Calculations on the gas-phase dissociative ionization e⁻ + CrO2H(OiPr) → CrO2H⁺ (rearranged) + OiPr + 2 e⁻ with B2GP-PLYP-D3(BJ)//ωB97X-D3(BJ) (remark: not checked against measurements; the double hybrid and the other functionals disagree; spin-contaminated) yield a thermochemical threshold energy at 0 K of 12.70 eV.
Calculations on dissociative electron attachment to gas-phase GeH3Cl yielding Cl⁻ and GeH3 with ωB97M-V//ωB97X-D3(BJ) (remark: not checked against measurements) yield a thermochemical threshold energy at 0 K of 0.51 eV.